Calculations on the (20-1) surface of Zn3Mn3O8 (space group C2/m) (ending in Zn over Zn and O, from the bulk band edges) with HSE06 yield an ionisation energy of 6.2 eV.
With r2SCAN, we obtain for TaMgLaSrO₆ (010) (space group No. 7) (terminated by 2 O over SrMgTaO) an outward relaxation of surface O atoms relative to the slab center of -0.23 Å.